First-principles data

| Crystal | Space group | Case | Functional | Remark | Result | experimental value |
|---|---|---|---|---|---|---|
| α-GeO8P2Sr | - | - | G0W0 with the Bethe-Salpeter equation (from r2SCAN) | estimated for the indirect exciton, with the direct one at 7.03 eV | calculated optical gap E_opt from G_0W_0 plus the Bethe-Salpeter equation 6.86 eV | - |
| Cs4BaI6 | R-3c | - | HSE | - | calculated Eg^dir 4.92 eV; calculated band gap including spin-orbit coupling 4.58 eV | - |
| B6CaO18SnSr6 | R-3 | Br_i | r2SCAN, against HSE06's band edges | - | donor transition level below the conduction band minimum 3.94 eV; acceptor charge transition level referenced to the VBM 2.12 eV; depth of the defect's deepest level from the nearer band edge 2.12 eV | - |
| Pd5SiSn (101) surface | P4/mmm | - | r²SCAN | - | γ_surf 1.54 J/m² | - |
| Ni3Si | I-4 | - | r²SCAN | - | ΔEf -0.36 eV/atom | Ni3Si (Pm-3m): formation enthalpy = -35.5 kcal/mol (298 K) |
| BaGdKMo3O12 | C2 | - | r²SCAN | - | incompressibility 60 GPa | - |
| Ag2HgPbS2Se2 | C2 | - | r2SCAN+rVV10 | - | elastic shear modulus 11 GPa; elastic modulus (E) 30 GPa | - |
| N2ScTa | P4/mmm | - | r²SCAN | - | incompressibility 287 GPa | - |
| CoLa3 | Pnma | - | GGA-PBEsol | - | mass density 7.17 g/cm3; E_compound − E_competing phases 1 meV atom⁻¹; Fermi-level density of states 1.24 per eV per atom | - |
| CaO11Ti5 (100) surface | P21/c | - | r²SCAN | - | γ_surf 0.94 J/m² | - |
| FeGaMn | P63/mmc | - | r²SCAN | - | atomic volume 13.3 A^3/atom | - |
| La3Sn (110) surface | Pm-3m | - | r²SCAN | - | γ_surf 0.94 J/m² | - |
| AgAs2 | P21/c | - | derived from HSE06, and from the study of doping limits (r2SCAN, against HSE06's band edges) | - | separation of the n-type and p-type Fermi-level pinning energies 1.20 eV | - |
| Li8Ag5 | I-43m | - | r²SCAN | - | incompressibility 37 GPa | - |
| RhSb | Pnma | - | r2SCAN+rVV10 | - | net spin moment 0.00 μ_B/atom | - |
| CuLi2O2 (011) surface | Immm | - | r²SCAN | - | Ead of O using r²SCAN 2.87 eV; ΔE_OH* (r2SCAN) 0.24 eV; atomic oxygen adsorption energy minus OH adsorption energy from the r²SCAN meta-GGA 2.63 eV | - |
| NiPd2 | I4/mmm | - | r²SCAN | - | calculated Eg 0.00 eV | - |
| Al8GaIn3Sb12 | P1 | - | HSEsol | - | atomic volume 29.8 A^3/atom | - |
| Cu2Ge2Th | C2/m | - | r²SCAN | - | net spin moment 0.00 μ_B/atom | - |
| AuCsSe3Sn | C2/m | - | HSE | - | calculated Eg 1.88 eV | - |
| NaCaLuF6 | P3 | (10-11) surface | r²SCAN | - | γ_surf 0.74 J/m² | - |
| Ba2Bi2O5 | P21/c | Zn_i | r2SCAN, against HSE06's band edges | - | donor transition level below the conduction band minimum 0.68 eV; depth of the defect's deepest level from the nearer band edge 0.68 eV | - |
| O7Sc2Ti2 | Fd-3m | - | r2SCAN+D4 | - | atomic volume 10.6 A^3/atom | - |
| As4HgMgSi2 | I-4 | C_i | r2SCAN, against HSE06's band edges | - | donor transition level below the conduction band minimum 0.92 eV; acceptor charge transition level referenced to the VBM 1.31 eV; depth of the defect's deepest level from the nearer band edge 0.56 eV | - |